Compound	Case	Theory	Remark	Result
SnO2 (P42/mnm) with Hf on 4.17% of the Sn sites (1.1×10²¹ cm⁻³)	periodic array of neutral dopants, at the undoped r2SCAN lattice, no spin-orbit coupling	HSE06 on r²SCAN geometries	not checked against measurements	conduction band velocity normalized to the undoped band's at the level one electron per dopant would reach (corrected for the dopant array's band folding) 0.96; fraction of spectral weight remaining in the unfolded conduction band at the one-electron-per-dopant filling level 97 %; contribution of hafnium orbitals to the conduction band at the hypothetical Fermi surface for one electron per dopant 0.5 %; projection of the pristine host conduction band onto the atom the dopant replaces, at the Fermi energy assuming one electron per dopant 2.3 %
P63mc GaN containing 1.2×10²¹ cm⁻³ of Ge_N substitutional defects (2.78% of N sites)	periodically doped with neutral impurities, r2SCAN cell parameters from before doping, excluding SOC	HSE06 on r²SCAN geometries	not checked against measurements	band velocity relative to the undoped band's (corrected for the array's band folding, valence band, at the level that one hole per dopant would reach) 0.96; surviving spectral weight of the unfolded band (VB, at the energy for 1 hole/dopant) 70 %; share of the band on Ge (valence band, at the level that one hole per dopant would reach) 0.3 %; share of the band on the replaced atom before doping (valence band, at the level that one hole per dopant would reach) 2.1 %